{"formula": "Ga3AlSr6As8", "sg": "P1, #1", "xc": "PET-OMAD-S+D3(BJ) (machine-learned potential)", "formation enthalpy [eV per atom]": -0.91}
{"formula": "Sn3Mn2O8 (110)", "sg": "C2/m, #12", "case": "10.5 Å film", "xc": "PBEsol", "electronic density of states near the Fermi level (within about 0.2 eV) [states/eV per atom]": 0.129, "DOS spin polarization near E_F [%]": 77.11, "largest on-site spin moment [Bohr magnetons]": 4.137}